formula & space group & case & theory & result \\
\hline
Co2GaAl & P4/mmm, no. 123 & (001) face, terminated by a half layer of Co over GaAl & r2SCAN meta-GGA & outer atoms move out from slab middle (Co) -0.06 Å \\
Cu2NiO4 & C2/c, no. 15 & (021) face, terminated by a half layer of O over a half layer of Cu, a half layer of O and O & r2SCAN+U & outer atoms move out from slab middle (O) -0.08 Å \\
Sc5Ge2Te2 & Cmce, no. 64 & (001) face, terminated by a half layer of ScTe2 over Ge & r2SCAN meta-GGA & outer atoms move out from slab middle (Sc) -0.10 Å; outer atoms move out from slab middle (Te) 0.07 Å \\
PtAg3 & Pm-3m, no. 221 & (110) face, terminated by a half layer of PtAg over 2 Ag & r2SCAN meta-GGA & outer atoms move out from slab middle (Pt) -0.27 Å; outer atoms move out from slab middle (Ag) -0.12 Å \\
α-magnesium bismuthide & - & (0001) face, terminated by Mg over Bi & r2SCAN+rVV10 & outer atoms move out from slab middle (Mg) -0.23 Å \\
CaIr2ZnSi & P4/nmm, no. 129 & (112) face, terminated by Si over Ir & r2SCAN meta-GGA & outer atoms move out from slab middle (Si) -0.23 Å \\
MgZnSe2 & Pmn21 & (100) surface, ending in MgZnSe2 over MgZnSe2 & r2SCAN+rVV10 & outer atoms move out from slab middle (Mg) -0.33 Å; outer atoms move out from slab middle (Zn) -0.55 Å \\
B2 MgAg & - & (110) face, terminated by MgAg over MgAg & r2SCAN meta-GGA & outer atoms move out from slab middle (Mg) 0.06 Å; outer atoms move out from slab middle (Ag) -0.14 Å \\
BaSrMg2 & Fm-3m, no. 225 & (111) face, terminated by a half layer of Sr over Mg & r2SCAN meta-GGA & outer atoms move out from slab middle (Sr) -0.10 Å \\
B2 LaAg & - & (110) face, terminated by LaAg over LaAg & r2SCAN meta-GGA & outer atoms move out from slab middle (Ag) -0.34 Å; outer atoms move out from slab middle (La) 0.08 Å \\
LaCO & C2/m, no. 12 & (11-1) face, terminated by O over C & r2SCAN meta-GGA & outer atoms move out from slab middle (O) -0.20 Å \\
Ge2ON2 & Cmc21, no. 36 & (100) face, terminated by a half layer of O over Ge & r2SCAN meta-GGA & outer atoms move out from slab middle (O) 0.11 Å \\